{"compound": "NbMoPt4", "space_group": "Pmmm", "method": "DFT (PBEsol)", "density of states within about 0.4 eV of the Fermi level [states/eV per atom]": 0.580}
{"compound": "FeCo4Pd6Cu", "space_group": "Pmm2", "method": "DFT (PBEsol)", "density of states within about 0.4 eV of the Fermi level [states/eV per atom]": 1.078, "spin polarisation near the Fermi level [%]": -68.19, "largest spin moment on one atom [μB]": 2.993}
{"compound": "CaCu4Si3", "space_group": "P4/mmm", "system": "neutral Si vacancy (5-fold site), 32-atom cell", "method": "DFT-LDA", "density of states within about 0.4 eV of the Fermi level [states/eV per atom]": 0.347}
{"compound": "Ca2ScRh7P3", "space_group": "I-4m2", "method": "r2SCAN meta-GGA", "density of states within about 0.4 eV of the Fermi level [states/eV per atom]": 0.566}
{"compound": "CoCuInBi", "space_group": "Pmn2_1", "method": "DFT-LDA", "density of states within about 0.4 eV of the Fermi level [states/eV per atom]": 0.628}
{"compound": "NbRu2Ni", "space_group": "P4/mmm", "system": "V substituting for Nb, 1 in 8", "method": "r2SCAN+SOC", "density of states within about 0.4 eV of the Fermi level [states/eV per atom]": 0.776}
{"compound": "Nb6C3N", "space_group": "R3", "system": "neutral C vacancy (site 2 of 3), 40-atom cell", "method": "MS-PBEl", "density of states within about 0.4 eV of the Fermi level [states/eV per atom]": 0.416}
{"compound": "La4Ge3", "space_group": "I-43d", "system": "neutral interstitial H, 28-atom cell", "method": "DFT (PBEsol)", "remark": "doubtful", "density of states within about 0.4 eV of the Fermi level [states/eV per atom]": 0.654}
{"compound": "PtPd3Se8", "space_group": "C2/m", "system": "neutral interstitial Pt, 36-atom cell", "method": "r2SCAN+rVV10", "density of states within about 0.4 eV of the Fermi level [states/eV per atom]": 0.348}
{"compound": "MgY4Ga3", "space_group": "P4/mmm", "system": "Ag on the Mg site, 1 in 4", "method": "r2SCAN meta-GGA", "density of states within about 0.4 eV of the Fermi level [states/eV per atom]": 0.521}
{"compound": "Ag8Sn", "space_group": "I4/mmm", "system": "Pb substituting for Ag (next to 10 Ag and 2 Sn), 1 in 24", "method": "HSE06 hybrid DFT", "density of states within about 0.4 eV of the Fermi level [states/eV per atom]": 0.238}
{"compound": "Ca6NiSb2", "space_group": "P-62m", "method": "HSE06 hybrid DFT", "density of states within about 0.4 eV of the Fermi level [states/eV per atom]": 0.485}
{"compound": "A15 Mo3Si", "space_group": "Pm-3n", "system": "Nb substituting for Si, 25% Nb", "method": "DFT (PBEsol)", "density of states within about 0.4 eV of the Fermi level [states/eV per atom]": 0.564}
{"compound": "Ti3TaC2", "space_group": "P6_3/mmc", "system": "P on the C site, 1 in 16", "method": "vdW-DF3-opt1", "density of states within about 0.4 eV of the Fermi level [states/eV per atom]": 0.617}
{"compound": "Zr4V2C3N3", "space_group": "P3m1", "system": "Mo on the vanadium site (next to 6 N), 1 in 6", "method": "r2SCAN+rVV10", "density of states within about 0.4 eV of the Fermi level [states/eV per atom]": 0.337, "spin polarisation near the Fermi level [%]": 25.72, "net spin moment of the cell [μB]": 2.886, "largest spin moment on one atom [μB]": 1.678}
{"compound": "HfSeTe", "space_group": "Cm", "system": "neutral Hf vacancy (next to 4 Se and 2 Te), 27-atom cell", "method": "optB88-vdW", "density of states within about 0.4 eV of the Fermi level [states/eV per atom]": 0.412}